Computed values

PBE0-D3(BJ) gives the gas-phase reaction InCl3(AsH3) → InCl3 + AsH3 an In-As internuclear distance to the outgoing ligand in the undissociated reactant of 2.798 Å, a total Wiberg-Mayer bond order to the leaving ligand of 0.47, a relaxed force constant (1/compliance constant) of the scissile bond of 48 N/m, a Bader charge of the leaving ligand in the reactant of 0.19 e and an electronic dissociation energy with fragments kept at their geometries in the reactant of 86 kJ/mol.